an isolated pair of neutral Kr and Pb atoms, lowest electronic state found, relative to the separate atoms / scalar-relativistic PBE0 (remark: not checked against measurements; lacks spin-orbit coupling, which matters here) / interaction energy at a separation of 1.1 Å: 176.6 eV / interaction energy at a separation of 1.2 Å: 118.4 eV / interaction energy at a separation of 1.3 Å: 80.86 eV / interaction energy at a separation of 1.4 Å: 55.90 eV / interaction energy at a separation of 1.5 Å: 38.92 eV / interaction energy at a separation of 1.6 Å: 27.21 eV
Ru (space group P63/mmc), (01-14) surface, unreconstructed, vicinal to (0001) / GGA-PBEsol (remark: not checked against measurements) / electron work function: 4.62 eV [observed: Ru (hcp, P63/mmc): work function 4.71 eV (298 K)]
SiOCl⁺ → Cl⁺ + SiO in the gas phase / ωB97M-V//ωB97X-D3(BJ) (remark: not checked against measurements) / energy of dissociation at 0 K: 5.48 eV
OH-terminated amorphous SiO<sub>2</sub> (4.1 OH nm⁻²), band of the C-C stretch of CH bonded to two C and Hf (the higher in wavenumber of 2 such; 2 modes per cell) at the reacting site after the step O-H* + O-Hf(C5H5)(NMe2)2* → (O)2Hf(C5H5)(NMe2)* + HNMe2 (earlier: HfCp(NMe2)3 binds at O-H and loses NMe2 as HNMe2), 1.5 nm² cell / GGA-PBEsol (remark: such values missed their lab check in r2SCAN+rVV10; one small patch, and a learned potential made the glass; the product may have lower forms) / intensity-weighted band center in the harmonic approximation: 1373 cm⁻¹